Crystal, Case, Theory, "d(O_ads–Rh_surf), shortest [angstrom]", Longest O–C bond in the adsorbed species [angstrom], Length of the C–H bond in the adsorbed state [angstrom]
HCOO adsorbed on Rh(111) precovered with 4.0 CH3C per nm², 1.01 nm² cell, rev-vdW-DF2, 2.12, 1.27, 1.11